Computed values

Q: What does DFT-HSE06 give for TaCuRb2Se4 (space group Fddd)?
A: The calculated direct band gap is 3.07 eV.

Task: estimate the DFT-HSE06 result for AgHg2Br5 (space group Cm).
Answer: calculated energy gap 1.7 eV

Task: estimate the DFT-PBE result for Zr4Al3 (space group P6/mmm).
Answer: rigidity modulus 78.7 GPa and Young's modulus E 190 GPa

Q: What does DFT-r2SCAN give for U3ZrN4S2 (space group P-3m1)?
A: The formation enthalpy is -1.9 eV atom⁻¹.

Task: estimate the DFT-r2SCAN result for ordered K0.4Na0.6CdOF (space group Pmm2).
Answer: ρ 5.32 g cm⁻³, energy relative to the most stable decomposition products 74 meV atom⁻¹ and E_coh 3.47 eV atom⁻¹

Q: What does r²SCAN+U give for HfNiLu2O6 (space group P21/c)?
A: The magnetic moment is 0.0 μB/atom.

Q: What does DFT-r2SCAN give for W2Os3Pd3 (space group P-6m2)?
A: The cell volume per atom is 15 A^3/atom.

Task: estimate the PBE0 result for NaClO4He4 (space group Amm2).
Answer: magnetic moment 0.0 μB/atom

Q: What does DFT-PBE give for Pd2Sn (space group Pnma)?
A: The magnetic moment is 0.0 μB/atom.

Task: estimate the DFT-r2SCAN result for IrSrF7 (space group C2/m).
Answer: ρ 5.21 g cm⁻³, energy relative to the most stable decomposition products 9 meV atom⁻¹ and E_coh 4.20 eV atom⁻¹

Q: What does DFT-r2SCAN give for VMnSe2 (space group Pnnm)?
A: The ρ is 5.71 g cm⁻³, the energy relative to the most stable decomposition products is 17 meV atom⁻¹ and the E_coh is 4.22 eV atom⁻¹.

Task: estimate the DFT-r2SCAN result for CuMn4Rb3P4 (space group Amm2).
Answer: ρ 4.17 g cm⁻³, energy relative to the most stable decomposition products 57 meV atom⁻¹ and E_coh 3.26 eV atom⁻¹